According to PBEsol on HSE06 geometries, the complex formed by a P vacancy and a Cd atom occupying a Ga lattice site in GaP (charge +1, spin 1/2, about Cs symmetry, nucleus: P with 4 Ga at 2.36 to 2.37 Å, 5.8 Å from the atom with the most spin, mean of 2 alike) (remark: this charge is never the stable one; the isotropic part lacks core polarization; in a test radical the isotropic part was over 25% off the all-electron value) has an A_iso(³¹P) of 15.6 MHz and a ³¹P anisotropic hyperfine coupling constant b (A∥ = a + 2b) of 1.79 MHz.